PbSrSe2 in P4/mmm
functional: DFT-LDA
volume: 28.1 Å³/atom

ordered ZrSn0.5Ge0.5O4 in Cmmm
functional: r2SCAN meta-GGA
volume: 11.8 Å³/atom

TiAgCuFr2S4 in C222, uniaxial [010] strain of +2%
functional: PET-MAD-S 1.6+D3(BJ) (machine-learned potential)
volume: 27.3 Å³/atom

MgB2SiO6 in R-3
functional: r2SCAN meta-GGA
volume: 8.2 Å³/atom

PbTlTeCl in R3m
functional: r2SCAN meta-GGA
volume: 34.7 Å³/atom

YHgO6I in P312
functional: rVV10
volume: 14.2 Å³/atom

NbAg2LiSe4 in P-42m
functional: DFT (PBEsol)
volume: 28.4 Å³/atom

GaYO2S in P4mm
functional: SevenNet-0 (machine-learned potential)
volume: 16.0 Å³/atom

GaBNP in P3m1, -2.4% (0001) biaxial strain
functional: DFT (PBEsol)
volume: 11.2 Å³/atom

Cd2CaCs2Se4 in C2/m, -3% (010) biaxial strain
functional: r2SCAN meta-GGA
volume: 31.2 Å³/atom

2H-AuAlO2 in P63/mmc
functional: GAM
volume: 11.8 Å³/atom

AlLiS2O8 in C2/m
functional: SevenNet-0+D3(BJ) (machine-learned potential)
volume: 10.5 Å³/atom